Formula & Space group & Case & Theory & Remark & Result \\
\hline
Sn₂Ge₂SSe₃ & R3m & -0.75% axial strain in the [112̄0] direction & MACE-MPA-0 (machine-learned potential) & - & lowest optical phonon at the zone centre (negative if imaginary) 40.21 cm⁻¹ \\
Zn₂SiO₄ & I4̄2m & - & PBEsol & without LO-TO splitting & highest zone-center phonon frequency 894 cm-1 \\
Cr₂Ta₂C₃ & C2/m & biaxially strained by +2% in the (010) plane & r2SCAN & - & lowest optical phonon at the zone centre (negative if imaginary) 118.5 cm⁻¹ \\
SiSe2 & I-42d & - & PET-OMAD-S+D3(BJ) (machine-learned potential) & doubtful: it relaxed to a cell whose proportions differ from the given one's by over 8% & mean lattice thermal conductivity at 300 K 4.070 W/(m K); lattice thermal conductivity across the c axis at 300 K 3.535 W/(m K); lattice thermal conductivity along the c axis at 300 K 5.139 W/(m K); mean lattice thermal conductivity at 300 K with a single isotope of each element 4.223 W/(m K) \\
Zr₃PtSe₈ & P3̄m1 & - & BEEF-vdW & - & formation energy -1.09 eV/atom \\
LaPtSb & F4̄3m & - & optB88-vdW & - & calculated band gap 0.00 eV \\
BaMnP & P4/nmm & - & SevenNet-0 (machine-learned potential) & - & formation energy -0.66 eV/atom \\
MgZrCo₄ & F4̄3m & - & EAM (force field) & - & volume 14.1 Å³/atom \\
Au₂CaSiSe₂Te₂ & C2 & - & rev-vdW-DF2 & doubtful: the cell's symmetry or starting geometry may have kept it from a lower structure & formation energy -0.44 eV/atom \\
Ba₃Cu₂AgO₆ & C2/m & - & r²SCAN+rVV10 & - & volume 15.4 Å³/atom \\
GaAlBSb₃ & Imm2 & - & PBEsol & - & elastic Debye temperature 296.2 K \\
MgCu2GeTe4 & I-42m & - & MS2 & - & hole mass (harmonic mean over directions) 0.152 m_e \\
ordered BCl₀.₅Br₂.₅ & Pm & - & PET-MAD-S 1.6+D3(BJ) (machine-learned potential) & - & shear modulus (Hill average) 4.23 GPa; Young's modulus (Hill average) 10.80 GPa; Poisson's ratio (Hill average) 0.277 \\
Gd₂Ru₃Pt & R3̄m & - & r2SCAN & doubtful; without LO-TO splitting & highest zone-center phonon frequency 243 cm-1 \\
Pd3In & Pm-3m & +1.6% uniaxial strain along [110] & SevenNet-0 (machine-learned potential) & - & volume 16.6 Å³/atom \\
Ag₂ZnBr₄ & I4̄ & - & HSE06 & - & bulk modulus 12 GPa \\